{"formula": "Al2GeTe", "sg": "No. 26", "xc": "r²SCAN+rVV10", "compression modulus [GPa]": 57}
{"formula": "CaHfB2O6", "sg": "No. 148", "xc": "r2SCAN meta-GGA", "compression modulus [GPa]": 125}